{"compound": "bare (111) surface of cubic bixbyite Y2O3", "system": "etch step *Y + *OH + HF(g) → *Y-F + H2O(g) (HF turning OH into H2O; once the site has reacted with 1 HF), periodic slab with a lateral area of 1.94 nm²", "method": "r2SCAN+rVV10", "HOMO level of the slab before the etch step (E_vac = 0) [eV]": -5.57, "pre-reaction lowest unoccupied energy level of the slab with respect to vacuum [eV]": -2.06, "μ_⊥(TS) − μ_⊥(initial surface) per cell, positive toward the vacuum [e Å]": -0.15}